[r2SCAN on r2SCAN+rVV10 geometries] clean (111) surface of platinum, surface Pt atom (bonded to 9 Pt, and to C and Ni of the adsorbate; 0.1 Å above the adsorbate-free surface's top heavy atom) beside the adsorbed product of the step Ni(CO)4 → Ni(CO)3* + CO*, coverage = 0.94/nm2 (remark: the program warned about the relaxation's electronic state; the product may have lower forms): ground-state QTAIM charge of Pt = -0.05 e, Bader charge of Pt with the core hole (hole charge included) = 0.03 e